Calculated properties

Ti2TaRu3 in Cmmm, orthorhombic
functional: PET-OMAD-S (machine-learned potential)
formation energy from the elements: -0.61 eV per atom

Ti2Cr2Ni4Si7 in I4/mmm, tetragonal
functional: PBE
formation energy from the elements: -0.49 eV per atom